Ni₄Nb₂TiZrSi₈ [I4mm, No. 107] by MS-PBEl (remark: doubtful: it includes the strain energy of another functional's geometry) => alloy formation enthalpy from the P4mm parent compounds TiNbNi₂Si₄ and ZrNbNi₂Si₄ 12.68 meV atom⁻¹